Task: estimate the ωB97M-V//ωB97X-D3(BJ) result for the gas-phase reaction Si(CH3)3(N(CH3)2) + Si(OOH)(OSiH3)3 → Si(CH3)3(OOSi(OSiH3)3) + HN(CH3)2 (second reactant: a molecular model of a hydroperoxide; surface modeled: silica).
Answer: quantum tunnelling correction factor at 100 °C from the Eckart model for the highest transition state 1, quantum tunnelling correction factor at 200 °C from the Eckart model for the highest transition state 1, quantum tunnelling correction factor at 300 °C from the Eckart model for the highest transition state 1 and quantum tunnelling correction factor at 400 °C from the Eckart model for the highest transition state 1

Q: What does LDA on r2SCAN+rVV10 geometries give for an orthorhombic (Pca2_1) Hf0.5Zr0.5O2(001) ferroelectric capacitor with W(110) electrodes at zero bias (8 cation planes thick, ordered alloy, bcc W strained to fit the film, abrupt single-domain model, polarization counted from cubic fluorite, with 1/2 N added for each outermost cation at its top interface, polarized toward the top interface) (remark: not checked against measurements)?
A: The through-thickness electric field in the film (positive along P, negative against it) is 1.2 MV/cm.